Task: estimate the HSE06 result for Rb2SrSbI (space group P4/nmm).
Answer: calculated minimum vertical gap between the valence and conduction bands 2.04 eV

Q: What does HSE06 give for Fr2TaOF5 (space group Cm)?
A: The calculated minimum vertical gap between the valence and conduction bands is 6.80 eV.

Task: estimate the HSEsol result for K2S (space group Fm-3m).
Answer: calculated minimum vertical gap between the valence and conduction bands 3.52 eV, D_calc 1.86 g/cm3 and signed distance to the hull of all other phases (positive above) -180 meV per atom
Experimentally, it has a density of 1.805 g/cm³ (C1 (antifluorite)).

Task: estimate the r²SCANh result for NaZnAlN2 (space group P42/m).
Answer: calculated minimum vertical gap between the valence and conduction bands 3.75 eV, D_calc 3.39 g/cm3 and signed distance to the hull of all other phases (positive above) 212 meV per atom